Simulation summary

orthorhombic Nb1 Ta3 in No. 63 | r2SCAN meta-GGA | N(E) within ~0.2 eV of E_F: 1.253 states/eV per atom
Ti2Pd2Co2ZnAl in P-4m2 | HSE06 hybrid DFT | N(E) within ~0.2 eV of E_F: 0.282 states/eV per atom
tetragonal Rh1 Ti1 in No. 123 | r2SCAN-L | N(E) within ~0.2 eV of E_F: 1.270 states/eV per atom | average v_F: 3.465 10⁵ m/s
tetragonal Ir1 Ni3 Si4 Zr2 in No. 115, -0.5% biaxial strain in the (001) plane | r2SCAN meta-GGA | N(E) within ~0.2 eV of E_F: 0.359 states/eV per atom
1T-NbSe2, +2.4% uniaxial strain along [1-100] | GFN1-xTB (tight binding) | N(E) within ~0.2 eV of E_F: 1.217 states/eV per atom | average v_F: 2.029 10⁵ m/s | energy relative to the unstrained structure: 1.461 meV/atom | axial stress under uniaxial loading (tensile positive): 1.091 GPa
γ''-NbNi3, +0.75% biaxial strain in the (001) plane | vdW-DF-cx | N(E) within ~0.2 eV of E_F: 0.436 states/eV per atom | average v_F: 3.920 10⁵ m/s
hexagonal Ba2 Ge1 Sn1 Zn2 in No. 187, +3% uniaxial strain along [0001], other dimensions held | DFT (PBEsol) | N(E) within ~0.2 eV of E_F: 0.343 states/eV per atom | axial stress under uniaxial loading (tensile positive): 1.893 GPa
cubic Pd3 Ru1 in No. 221 | r2SCAN meta-GGA | N(E) within ~0.2 eV of E_F: 1.470 states/eV per atom
2H-TaSe2 in P63/mmc, +1.2% uniaxial strain along [1-100] | rVV10 | N(E) within ~0.2 eV of E_F: 0.871 states/eV per atom | energy relative to the unstrained structure: 1.272 meV/atom | axial stress under uniaxial loading (tensile positive): 1.487 GPa
YPt2Sn2 in I4/mmm | r2SCAN+SOC | N(E) within ~0.2 eV of E_F: 0.480 states/eV per atom
tetragonal Ca1 Co1 Ge2 Ni1 in No. 119, -3% biaxial strain in the (001) plane | DFT-LDA | N(E) within ~0.2 eV of E_F: 0.679 states/eV per atom | largest single-site spin moment (m_max): 0.000 μ_B | mean biaxial stress (tension positive): -4.323 GPa
SnCd2S2Se in I4mm, +0.75% biaxial strain in the (110) plane | DFT (PBEsol) | N(E) within ~0.2 eV of E_F: 0.170 states/eV per atom | energy relative to the unstrained structure: 0.896 meV/atom | mean biaxial stress (tension positive): 1.002 GPa
tetragonal Cr7 V1 in No. 139, at 4 GPa | DFT (PBEsol) | N(E) within ~0.2 eV of E_F: 0.592 states/eV per atom
orthorhombic Ga5 Ni1 Pd1 Sr1 in No. 44 | AM05 | N(E) within ~0.2 eV of E_F: 0.294 states/eV per atom
orthorhombic Co4 Ir2 Mo1 W1 in No. 38, -1% biaxial strain in the (001) plane | DFT (PBEsol) | N(E) within ~0.2 eV of E_F: 0.789 states/eV per atom | spin polarisation of the electronic states near the Fermi level: 4.07 % | largest single-site spin moment (m_max): 0.406 μ_B | energy relative to the unstrained structure: 4.640 meV/atom | mean biaxial stress (tension positive): -6.107 GPa
Ge2C3 in R3m, at 2 GPa | WC | N(E) within ~0.2 eV of E_F: 0.141 states/eV per atom
tetragonal Co1 Ge2 in No. 136, +2% biaxial strain in the (001) plane | HSEsol+SOC | N(E) within ~0.2 eV of E_F: 0.315 states/eV per atom | energy relative to the unstrained structure: 7.664 meV/atom | mean biaxial stress (tension positive): 4.078 GPa
tetragonal Ge1 In1 Te2 in No. 123 | DFT (PBEsol) | N(E) within ~0.2 eV of E_F: 0.498 states/eV per atom | average v_F: 5.650 10⁵ m/s
AgCu2Sb4 in R-3m | r2SCAN meta-GGA (remark: doubtful) | N(E) within ~0.2 eV of E_F: 0.476 states/eV per atom
cubic Rh3 Ti1 in No. 221 | HSE12s (remark: doubtful: the k-mesh, or the interpolation on it, may be too coarse) | N(E) within ~0.2 eV of E_F: 0.560 states/eV per atom
monoclinic Cu1 Se4 V2 in No. 12 | HSE06 hybrid DFT | N(E) within ~0.2 eV of E_F: 0.248 states/eV per atom
monoclinic As1 Hg1 P1 in No. 5, -2.4% uniaxial strain along [010] | r2SCAN meta-GGA | N(E) within ~0.2 eV of E_F: 0.279 states/eV per atom
MnTiVS4 in Cm | r2SCAN meta-GGA | N(E) within ~0.2 eV of E_F: 0.350 states/eV per atom | spin polarisation of the electronic states near the Fermi level: 28.75 % | largest single-site spin moment (m_max): 1.844 μ_B
monoclinic Co3 In2 Pd2 in No. 12 | PBEsol+SOC | N(E) within ~0.2 eV of E_F: 0.996 states/eV per atom | largest single-site spin moment (m_max): 1.538 μ_B | largest orbital moment magnitude on any atom: 0.110 μ_B